DFT results

a-SiO2 (4.1 OH/nm²), HfCl4 adsorbed on a full inhibitor layer of trimethoxy(phenyl)silane (bound by SiPh(OMe)3 + H* → SiC8H11O2* + CH4O; 2.1 per nm²), in-plane cell area 1.45 nm² by rev-vdW-DF2//r2SCAN+rVV10 (remark: not checked against measurements; one patch of a glass that a learned potential made; the slab has a lower form) -> molecular adsorption energy (negative if bound) -1.06 eV